| Crystal | System | Method | Remark | Result |
|---|---|---|---|---|
| hexagonal La$_{2}$O$_{3}$, clean (0001) surface | ordered monolayer of the amine C8H19N (R-NH2 → RNH2*, R = octyl), grafting density 4.99 molecules/nm², 2 per simulation cell | BEEF-vdW on rev-vdW-DF2 geometries | this kind of calculation missed its lab check; such changes were mostly too negative | vacuum level shift ΔE$_{vac}$ on coating, excluding band bending -1.41 eV |
| clean Al(111) single-crystal surface | ordered monolayer of the phosphonic acid C10H6F17O3P (R-PO(OH)2 → RPO3* + H2, R = 1H,1H,2H,2H-perfluorodecyl), grafting density 2.9 molecules/nm², 1 per simulation cell | rev-vdW-DF2 | this kind of calculation missed its lab check; such changes were mostly too negative; a thicker slab binds a little more weakly | work function shift ΔΦ on coating 0.79 eV |
| clean Pt(111) single-crystal surface | ordered monolayer of the alcohol C8H18O (R-OH → RO* + ½ H2, R = octyl), grafting density 4.28 molecules/nm², 2 per simulation cell | rev-vdW-DF2 | this kind of calculation missed its lab check; such changes were mostly too negative | work function shift ΔΦ on coating -1.41 eV |
| bare tetragonal SrTiO3(001), TiO2-ended | ordered monolayer of the phosphonic acid C10H6F17O3P (R-PO(OH)2 → RPO3H* + H*, R = 1H,1H,2H,2H-perfluorodecyl, H* on a surface anion), grafting density 2.2 molecules/nm², 2 per simulation cell | optB88-vdW on rev-vdW-DF2 geometries | this kind of calculation missed its lab check; such changes were mostly too negative | vacuum level shift ΔE$_{vac}$ on coating, excluding band bending -0.01 eV |
| clean Ag(111) single-crystal surface | ordered monolayer of the sulfonic acid C6H6O3S (R-SO3H → RSO3* + ½ H2, R = phenyl), grafting density 3.47 molecules/nm², 1 per simulation cell | rev-vdW-DF2 | this kind of calculation missed its lab check; such changes were mostly too negative | work function shift ΔΦ on coating -1.12 eV |
| clean Au(111) single-crystal surface | ordered monolayer of the thiol C11H24OS (R-SH → RS* + ½ H2, R = 11-hydroxyundecyl), grafting density 4.58 molecules/nm², 1 per simulation cell | BEEF-vdW on rev-vdW-DF2 geometries | this kind of calculation missed its lab check; without the metal adatoms that real thiolates bind; such changes were mostly too negative; without the herringbone reconstruction | work function shift ΔΦ on coating -1.70 eV |
| OH-terminated 4H-SiC(0001), one OH per outermost Si atom | ordered monolayer of the silanetriol C10H7F17O3Si (O-H* + R-Si(OH)3 → O-Si(OH)2R* + H2O, R = 1H,1H,2H,2H-perfluorodecyl), grafting density 3.49 molecules/nm², 2 per simulation cell | optB88-vdW on rev-vdW-DF2 geometries | this kind of calculation missed its lab check; on the hexagonally stacked one of this polytype's two terraces; such changes were mostly too negative; the silanes aren't cross-linked; the uncoated slab has two close forms, which differ in work function | vacuum level shift ΔE$_{vac}$ on coating, excluding band bending 0.91 eV |
| bare wurtzite ZnO(10-10) | ordered monolayer of the carboxylic acid C8H8O2 (R-COOH → RCOO* + H*, R = benzyl, H* on a surface anion), grafting density 2.39 molecules/nm², 2 per simulation cell | BEEF-vdW on rev-vdW-DF2 geometries | this kind of calculation missed its lab check; such changes were mostly too negative | vacuum level shift ΔE$_{vac}$ on coating, excluding band bending -1.06 eV |